DFT results

| Compound | Symmetry | Functional | Remark | Formation energy from the elements [eV atom⁻¹] |
|---|---|---|---|---|
| CrNiF6 | R-3 | HSE06 | - | -2.56 |
| NbCrIr6 | P4/mmm | SevenNet-l3i5 (machine-learned potential) | - | -0.41 |
| TiSnSSe3 | Cm | r2SCAN | doubtful: it includes the strain energy of another functional's geometry | -0.83 |
| Cs2TlAlCl6 | Fm-3m | HSE06 | - | -1.75 |
| PdNiSn | P4/nmm | r2SCAN+rVV10 | - | -0.31 |
| ScBi2Se4 | R-3m | r2SCAN | doubtful: it includes the strain energy of another functional's geometry | -0.80 |
| Ti2Co3Al | P4/mmm | PBEsol | - | -0.51 |
| Ti2SSe3 | P21/m | LDA | doubtful: it includes the strain energy of another functional's geometry | -1.05 |
| TaWAl10 | P312 | AM05 | doubtful: it includes the strain energy of another functional's geometry | -0.17 |
| Ti2W2C3 | R3m | RPA@r2SCAN | doubtful: it includes the strain energy of another functional's geometry | -0.39 |
| LaInSe2 | Pm | PBEsol+D3(BJ) | doubtful: it includes the strain energy of another functional's geometry | -1.40 |
| AlGa4NAs4 | R3m | PET-OMAD-S (machine-learned potential) | - | -0.26 |